{"formula": "Br1 Cl11 Cs4 Pb4", "sg": "No. 6", "xc": "MS2", "remark": "doubtful: it includes the strain energy of another functional's geometry", "enthalpy of mixing ΔH_mix from the Pnma end members CsPbBr3 and CsPbCl3 [meV per atom]": 0.533}